DFT results

Pb2ZrTiO6 (space group Amm2), (010) surface, 4.0 Å film
functional: HSEsol
calculated band gap: 2.5 eV

AlN (space group F-43m), (110) surface, 6.2 Å film
functional: MS2
electron affinity: 3.0 eV
expt.: AlN (phase not stated): electron affinity 1.9 eV (clean surface, approximate)

HfN<sub>5</sub>Nb<sub>2</sub>TaZr (space group Imm2)
functional: LDA
remark: doubtful: it includes the strain energy of another functional's geometry
energy of formation: -1.9 eV/atom

GeSi<sub>7</sub> (space group Pm)
functional: r2SCAN
lattice constant a: 6.364 Å
lattice constant b: 3.847 Å
lattice constant c: 6.662 Å

(110) CoNiSi<sub>2</sub> surface (space group Pmm2), 8.6 Å thick film
functional: PBEsol
work function: 5.0 eV

(100) zirconium titanate surface (space group C2/m), 18.2 Å thick film
functional: LDA
remark: doubtful: it includes the strain energy of another functional's geometry
surface energy: 1.1 J/m2

Cd<sub>2</sub>MgSe<sub>4</sub>Zn (space group R3m), arsenic on the selenium site (next to 3 Cd and 1 Mg), 25% As substitution
functional: PBEsol
lattice constant a: 4.111 Å
lattice constant c: 42.66 Å
mean distance from the doped site to its 4 nearest neighbours: 2.652 Å
change in volume per atom: -0.663 %

MoO<sub>8</sub>V<sub>2</sub>, titanium on the vanadium site (site 2 of 2) in a sheet, 1 of 6 replaced
functional: PBE
lattice constant a: 3.695 Å
lattice constant b: 18.40 Å
height between the outermost atoms: 4.720 Å
mean distance from the doped site to its 5 nearest neighbours: 1.927 Å
change in area per atom: 0.240 %